First-principles data

monoclinic Tl4Hg3O4 (thallium mercury oxide) (P2/m) / Slack's formula on r2SCAN's elastic constants / lattice thermal conductivity at room temperature from the Slack model: 0.3 W/(m K)
monoclinic Ca2BN2(N3) (C2/m) / Slack's formula on r2SCAN's elastic constants / lattice thermal conductivity at room temperature from the Slack model: 0.7 W/(m K)